Calculated properties

Calculations on RbBaSb (space group F-43m) with r²SCAN yield a net magnetic moment μ of 0.00 μB per atom.

With r2SCAN+rVV10, we obtain for metamunirite (sodium metavanadate) a net magnetic moment μ of 0.00 μB per atom.

With GGA-PBEsol, we obtain for Li2Nb3O6 (space group P6_3/mcm) a net magnetic moment μ of 0.00 μB per atom.

With r²SCAN, we obtain for Y14N9S5 (space group R-3m) a net magnetic moment μ of 0.00 μB per atom.

Calculations on La4Nd2O9 (space group C2/m) with r²SCAN (remark: 4f moments left out) yield a net magnetic moment μ of 0.00 μB per atom.

Calculations on TiAlGe (space group Cmcm) with r²SCAN yield a net magnetic moment μ of 0.00 μB per atom.

With r²SCAN, we obtain for Sr2InO(OH)3 (space group R3m) a net magnetic moment μ of 0.00 μB per atom.

With r²SCAN, we obtain for Rh2Si (space group Fm-3m) a net magnetic moment μ of 0.00 μB per atom.

With r²SCAN, we obtain for Fe3CoSi4 (space group R3) a net magnetic moment μ of 0.40 μB per atom.

Calculations on ordered Li3HfZr2.5Ti0.5Ni4In3Pb (space group R3m) with HSE06 yield a net magnetic moment μ of 0.00 μB per atom.

With r2SCAN+D4, we obtain for TaW4H (space group Cmcm) a net magnetic moment μ of 0.00 μB per atom.

With r2SCAN+rVV10, we obtain for NaC4 (space group R-3m) a net magnetic moment μ of 0.00 μB per atom.